Calculated properties

- orthorhombic Sr3Sn2O7(100)/cubic ZnSe(110) heterointerface, lattice match 2: r2SCAN+rVV10 with HSE06 band edges valence band lineup (film measured from the substrate) -1.66 eV, conduction band lineup (film measured from the substrate) 0.128 eV
- cubic BeS(110)/tetragonal CuInS2(101): r2SCAN+rVV10 interface separation energy 0.775 J/m², minimum distance across the interface d_min 2.05 Å, interfacial dipole -0.609 eV
- cubic TaC(100)/cubic TiN(100), lattice match 2: r2SCAN+rVV10 interface separation energy 1.14 J/m², minimum distance across the interface d_min 2.28 Å, work function of the film minus that of the substrate 0.756 eV
- Tm on InAs(110): r2SCAN interface energy per unit area -2.94 J/m²
- trigonal NiTe2(0001)/tetragonal Bi2OS2(001): r2SCAN+rVV10 minimum distance across the interface d_min 3.59 Å, interfacial dipole 0.0749 eV
- cubic SnF3(100)/cubic Ge(100) heterointerface: r2SCAN+rVV10 with HSE06 band edges valence band lineup (film measured from the substrate) -2.67 eV, conduction band lineup (film measured from the substrate) 0.633 eV
- Y3CrC3 in Cmcm: r2SCAN net magnetic moment μ 0.08 μB per atom
- cubic Laves phase YPt2(100) on an orthorhombic Ca2Sn(001) substrate: r2SCAN+rVV10 with HSE06 band edges (remark: this method failed a lab check: a barrier's change between two metals on one substrate) Ec − EF at the interface 0.519 eV, EF − Ev at the interface -0.139 eV